Within DFT (PBEsol), Ar_{i}^{×} in hexagonal Ga2PdHf6 (No. 189) (27-atom supercell, referenced to the pure elements) is found to have a formation energy of 6.29 eV. Within hybrid DFT (HSE06), a neutral O vacancy (site 2 of 3) in NbTi3O8 (C2/m) (36-atom cell, from the pure elements) (remark: doubtful: it includes the strain energy of another functional's geometry) is found to have a formation energy of 5.52 eV.